Simulation summary

compound, symmetry, theory, lowest q = 0 optical phonon frequency ν_opt (minus sign if imaginary) [cm⁻¹]
tetragonal YIrCoSi2, I-4m2, PET-OMat-S (machine-learned potential), 138.9